First-principles data

With DFT-r2SCAN, we obtain for the S–Y complex (S_O–Y_Hf) in m-HfO2 (charge +1, on the O site with 3 Hf at 2.04 to 2.14 Å, atom: O with 1 S at 1.71 Å, 2 Hf at 2.12 to 2.52 Å and 1 Y at 2.23 Å, 1.7 Å from the defect) a ground-state q_Bader(O) of -1.20 e and a Bader charge difference Δq of O (defective minus pristine crystal) of 0.09 e.